[r²SCAN] La2PdCu (P4/mmm): lowest optical phonon at the zone centre (negative if imaginary) = 47.47 cm⁻¹
[HSE06+D3(BJ)] TiSeTe (P-3m1): lowest optical phonon at the zone centre (negative if imaginary) = 40.52 cm⁻¹
[PBEsol] CsK3S2 (P-4m2): mean electron effective mass = 0.35 electron masses
[B3LYP] GaAlN2 (R3m), +2% biaxial strain in the (0001) plane: calculated smallest direct gap = 4.254 eV
[rVV10] Zr2SiAsTe2 (P-4m2), +1.5% biaxial strain in the (001) plane (remark: without LO-TO splitting): highest zone-center phonon frequency = 315 cm⁻¹
[SevenNet-0 (machine-learned potential)] VNi5 (F-43m): shear modulus (Hill average) = 59.08 GPa, Young's modulus (Hill average) = 159.1 GPa, elastic constant C11 = 230.1 GPa, elastic constant C12 = 143.7 GPa, elastic constant C44 = 72.85 GPa, Poisson's ratio (Hill average) = 0.346
[PBEsol] W2VSi6 (Fmmm): bulk modulus = 216 GPa
[PET-OMat-S (machine-learned potential)] CoPdGe2Si2 (R-3m): bulk modulus = 118 GPa
[B1WC] chalcopyrite CdGeAs2 (I-42d), -1.5% uniaxial strain along [110]: calculated band gap = 0.50 eV [experiment: unstrained CdGeAs2 (chalcopyrite, I-42d): band gap = 0.53 eV (298 K)]
[r2SCAN-L] pyrite-type GeN2 (Pa-3), +1.5% biaxial strain in the (001) plane: energy relative to the unstrained cell = 5.558 meV/atom, mean in-plane stress, positive in tension = 7.689 GPa
[LDA] ScAsS (P4/nmm): formation energy = -1.58 eV per atom
[r²SCAN] PbSiC (Cm) (remark: without LO-TO splitting): highest zone-center phonon frequency = 1685 cm⁻¹
[r2SCAN+SOC] Pb2HgSSe2 (P3m1): hole mass (harmonic mean over directions) = 0.232 m_e
[MN15] KCs2P (Fm-3m): volume = 39.4 Å³ per atom
[optB88-vdW] WGeSi (P4/mmm): density of states within about 0.2 eV of the Fermi level = 0.189 states/eV per atom
[LDA] silver tetracyanoborate (AgBC4N4) (P-43m), +2.25% uniaxial strain along [111]: volume = 17.7 Å³ per atom